First-principles data

gaseous Hf(NCO), name: (isocyanato)hafnium by binary-encounter-Bethe (BEB) theory on Hartree-Fock orbitals with an ωB97M-V threshold (remark: not checked against measurements; its ionization threshold is unsure) => electron-impact ionization rate coefficient (Maxwellian electrons, kT = 2 eV) 1.7e-15 m³/s, electron-impact ionization rate coefficient (Maxwellian electrons, kT = 3 eV) 7.6e-15 m³/s, electron-impact ionization rate coefficient (Maxwellian electrons, kT = 5 eV) 2.9e-14 m³/s